* TiTaReOs (R-3m): r2SCAN, with independent particles extinction coefficient k of the film at 365 nm 3.40, thin-film refractive index (n) at λ = 365 nm 3.85
* Mo₃Ag₂O₉ (P3̄m1, no. 164): r2SCAN, with independent particles extinction coefficient k of the film at 365 nm 1.10, thin-film refractive index (n) at λ = 365 nm 2.62
* Bi₃Pt₂PdIr₆Hf₆Sc₃Sb₆ (Imm2, no. 44): r2SCAN with the gap of HSE06, with independent particles extinction coefficient k of the film at 365 nm 2.49, thin-film refractive index (n) at λ = 365 nm 4.01
* PdNiO₂ (Pmna, no. 53): r2SCAN+U with the gap of HSE06, with independent particles extinction coefficient k of the film at 365 nm 0.88, thin-film refractive index (n) at λ = 365 nm 3.70
* Ni₂GdO₄ (Fd3̄m, no. 227): r2SCAN, with independent particles extinction coefficient k of the film at 365 nm 0.64, thin-film refractive index (n) at λ = 365 nm 2.20
* OsRuNbEr (F4̄3m, no. 216): r2SCAN, with independent particles extinction coefficient k of the film at 365 nm 3.40, thin-film refractive index (n) at λ = 365 nm 3.61
* Sn₂Bi₅O₁₂ (C2/m, no. 12): r2SCAN, with independent particles extinction coefficient k of the film at 365 nm 0.31, thin-film refractive index (n) at λ = 365 nm 2.70
* RhCoHf₂Sb₂ (I4̄2d, no. 122): r2SCAN with the gap of HSE06, with independent particles extinction coefficient k of the film at 365 nm 2.61, thin-film refractive index (n) at λ = 365 nm 4.27
* Ta₂TiO₃ (P4/mmm, no. 123): r2SCAN+U, with independent particles extinction coefficient k of the film at 365 nm 2.00, thin-film refractive index (n) at λ = 365 nm 2.02
* Ir₈Bi₃Sb₅Se₆S₂ (P1, no. 1): r2SCAN with the gap of HSE06, with independent particles extinction coefficient k of the film at 365 nm 2.38, thin-film refractive index (n) at λ = 365 nm 4.07
* TiW8Bi (P4/nmm): r2SCAN, with independent particles extinction coefficient k of the film at 365 nm 3.02, thin-film refractive index (n) at λ = 365 nm 3.19
* GaNbSi (I4₁/amd, no. 141): r2SCAN+D4, with independent particles extinction coefficient k of the film at 365 nm 2.79, thin-film refractive index (n) at λ = 365 nm 3.94
* Ag₂Mg₅Sb₄ (I4̄, no. 82): r2SCAN with the gap of HSE06, with independent particles extinction coefficient k of the film at 365 nm 2.52, thin-film refractive index (n) at λ = 365 nm 4.26
* Mo₄Nb₈Cr₂O₇ (P4/mmm, no. 123): r2SCAN, with independent particles extinction coefficient k of the film at 365 nm 2.82, thin-film refractive index (n) at λ = 365 nm 2.88
* AlGaOs (Fdd2, no. 43): r2SCAN with the gap of HSE06, with independent particles extinction coefficient k of the film at 365 nm 1.64, thin-film refractive index (n) at λ = 365 nm 4.00
* alpha-MoSi2 (I4/mmm): r2SCAN, with independent particles extinction coefficient k of the film at 365 nm 2.37, thin-film refractive index (n) at λ = 365 nm 4.68
* MnW₃ (Fm3̄m, no. 225): r2SCAN, with independent particles extinction coefficient k of the film at 365 nm 2.98, thin-film refractive index (n) at λ = 365 nm 3.20
* Ir₃V₂MgSb₃ (Imm2, no. 44): r2SCAN with the gap of HSE06, with independent particles extinction coefficient k of the film at 365 nm 2.78, thin-film refractive index (n) at λ = 365 nm 3.90
* AlYSi (P6₃/mmc, no. 194): r2SCAN, with independent particles extinction coefficient k of the film at 365 nm 2.36, thin-film refractive index (n) at λ = 365 nm 2.81
* Os₄MgSc₅ (R3̄m, no. 166): r2SCAN, with independent particles extinction coefficient k of the film at 365 nm 2.63, thin-film refractive index (n) at λ = 365 nm 3.28
* Bi₂Se₂S (Pnma, no. 62): r2SCAN with the gap of HSE06, with independent particles extinction coefficient k of the film at 365 nm 2.62, thin-film refractive index (n) at λ = 365 nm 4.29
* Zr8C3N4 (C2/m): r2SCAN, with independent particles extinction coefficient k of the film at 365 nm 1.61, thin-film refractive index (n) at λ = 365 nm 2.26
* SnCuSc (F4̄3m, no. 216): r2SCAN, with independent particles extinction coefficient k of the film at 365 nm 2.44, thin-film refractive index (n) at λ = 365 nm 2.88
* Al₄GaCuW₂ (P222₁, no. 17): r2SCAN, with independent particles extinction coefficient k of the film at 365 nm 2.72, thin-film refractive index (n) at λ = 365 nm 3.97
* IrSiSe (P2₁/c, no. 14): r2SCAN+rVV10 with the gap of HSE06, with independent particles extinction coefficient k of the film at 365 nm 1.38, thin-film refractive index (n) at λ = 365 nm 4.24
* Re8CuSi5 (P4/mmm): r2SCAN, with independent particles extinction coefficient k of the film at 365 nm 3.60, thin-film refractive index (n) at λ = 365 nm 3.66
* BeOs₃Sc₃Ge₂ (P6̄2m, no. 189): r2SCAN, with independent particles extinction coefficient k of the film at 365 nm 2.65, thin-film refractive index (n) at λ = 365 nm 3.69
* PtSeS (R3m, no. 160): r2SCAN with the gap of HSE06, with independent particles extinction coefficient k of the film at 365 nm 2.56, thin-film refractive index (n) at λ = 365 nm 3.31
* AlNi₂B₂ (Cmmm, no. 65): r2SCAN, with independent particles extinction coefficient k of the film at 365 nm 1.92, thin-film refractive index (n) at λ = 365 nm 2.61
* Y4C5 (Pbam): r2SCAN, with independent particles extinction coefficient k of the film at 365 nm 1.21, thin-film refractive index (n) at λ = 365 nm 2.14
* W2ReC3 (P-62c): r2SCAN, with independent particles extinction coefficient k of the film at 365 nm 2.48, thin-film refractive index (n) at λ = 365 nm 4.02
* Pt₃VTaMgGe₃ (Cm, no. 8): r2SCAN with the gap of HSE06, with independent particles extinction coefficient k of the film at 365 nm 2.74, thin-film refractive index (n) at λ = 365 nm 3.76